Calculated properties

At the HISS+SOC level, Cr6C5 (space group C2/m) shows a density of states within about 0.4 eV of the Fermi level of 0.322 states/eV per atom. At the rVV10 level, C4H12P10S8 (space group P-1, No. 2) (remark: without LO-TO splitting) shows a top optical phonon of 2594 cm⁻¹.